r²SCAN+rVV10 gives C3HfNb2 (space group No. 164) a modulus of rigidity (G) of 215 GPa and a Young's modulus of 519 GPa.

r2SCAN predicts that Mn3N4 (space group Pnma) has a modulus of rigidity (G) of 100 GPa and a Young's modulus of 257 GPa.

r²SCAN+rVV10 predicts that As4Ga2GeZn (space group No. 121) has a modulus of rigidity (G) of 46 GPa and a Young's modulus of 114 GPa.

r²SCAN+U gives Ba16LaMn7O32 (space group No. 12) a modulus of rigidity (G) of 50 GPa and a Young's modulus of 129 GPa.

r2SCAN gives C3NbTi2 (space group No. 62) a modulus of rigidity (G) of 211 GPa and a Young's modulus of 506 GPa.

r2SCAN predicts that tetragonal Mg2O4Ti has a modulus of rigidity (G) of 79 GPa and a Young's modulus of 203 GPa.

r2SCAN gives Cu6Zn3Si (space group P21/m) a modulus of rigidity (G) of 41 GPa and a Young's modulus of 111 GPa.

PBEsol gives Zr3AsTe3 (space group P63/m) a modulus of rigidity (G) of 33 GPa and a Young's modulus of 83 GPa.